DFT results

Cu3SiTe4 (I-42m), Li(Cu) defect (site 2 of 2), substitution level 1/12 by PBEsol => average DOS within approximately ±0.4 eV of the Fermi level 0.429 states/eV per atom
Ca3Zn (Pnma) by PBEsol => atomic volume 33 Å³ per atom
Fe11Co2Pt2Ni (Pmm2), Ga(Fe) defect (site 5 of 7), substitution level 1/22 by r2SCAN => average DOS within approximately ±0.4 eV of the Fermi level 0.601 states/eV per atom, spin polarisation of the electronic states near the Fermi level -53.12 %, total magnetization of the cell 72.07 μB, maximum site-projected spin moment 3.153 μB
BaTiF6 (barium hexafluorotitanate) (R-3m), (11-20) surface plane, 3.7 Å slab by HSE06 => ionization potential 10.5 eV